Computed values

rev-vdW-DF2//r2SCAN+rVV10 predicts that the reaction Mg(CF3COO)* + CF3COOH(g) → Mg(CF3COO)2* + H* (on O) at a top Mg atom (originally bonded to 5 O) on MgO (100) surface, no adsorbates (in-plane supercell area: 1.41 nm2) (remark: not checked against measurements; a state may be metastable) has a reaction energy of the ligand uptake step of -0.85 eV. rev-vdW-DF2//r2SCAN+rVV10 predicts that the reaction Al* + F* + Sn(acac)2(g) → Al(acac)* + SnF(acac)(g) at the added Al atom (originally bonded to 5 F) on α-AlF3(01-12) + 1 AlF3 (in-plane supercell area: 1.92 nm2) (remark: not checked against measurements; a state may be metastable) has a reaction energy of the ligand uptake step of -0.89 eV. HSE06-D3(BJ)//r2SCAN+rVV10 gives the reaction Zr* + NH3(g) → Zr(NH3)* at a top Zr atom (originally bonded to 6 F) on β-ZrF4 (100) surface (in-plane supercell area: 1.54 nm2) (remark: not checked against measurements) a reaction energy of the ligand uptake step of -1.52 eV. rev-vdW-DF2//r2SCAN+rVV10 predicts that the reaction Zn* + Cl* + CH3OH(g) → Zn(OCH3)* + HCl(g) at a top Zn atom (originally bonded to 4 Cl) on δ-phase ZnCl2(100) (in-plane supercell area: 1.82 nm2) (remark: not checked against measurements) has a reaction energy of the ligand uptake step of 0.57 eV. RPBE//r2SCAN+rVV10 gives the reaction Hf(HCOO)3* + HCOOH(g) → Hf(HCOO)4* + H* (on O) at a top Hf atom (originally bonded to 5 O) on pristine amorphous HfO2 surface (in-plane supercell area: 1.19 nm2) (remark: not checked against measurements; a state may be metastable; one patch of a glass that a learned potential made) a reaction energy of the ligand uptake step of -1.17 eV. HSE06-D3(BJ)//r2SCAN+rVV10 predicts that the reaction In(NMe2)* + F* + HNMe2(g) → In(NMe2)2* + HF(g) at a top In atom (originally bonded to 3 O and 3 F) on In2O3(111) (bixbyite, Ia-3, fluorinated surface, 3.4 F/nm²) (in-plane supercell area: 1.78 nm2) (remark: not checked against measurements; a state may be metastable) has a reaction energy of the ligand uptake step of 1.02 eV. RPBE//r2SCAN+rVV10 predicts that the reaction Al* + F* + H2(g) → AlH* + HF(g) at a top Al atom (originally bonded to 3 O and 3 F) on α-Al2O3(0001) slab with a fluorinated surface holding 15.3 F per nm² (in-plane supercell area: 1.37 nm2) (remark: not checked against measurements) has a reaction energy of the ligand uptake step of 1.68 eV. RPBE//r2SCAN+rVV10 gives the reaction Zn(OCH3)* + F* + CH3OH(g) → Zn(OCH3)2* + HF(g) at a top Zn atom (originally bonded to 5 F) on (110) surface of ZnF2 (in-plane supercell area: 1.65 nm2) (remark: not checked against measurements) a reaction energy of the ligand uptake step of 0.48 eV.